Computed values

According to r²SCAN, a neutral Ta-on-Ni antisite defect (site 2 of 5) in TaNi14Zn (#123) (32-site supercell) (remark: doubtful) has a net spin moment of the cell of 10.02 μB.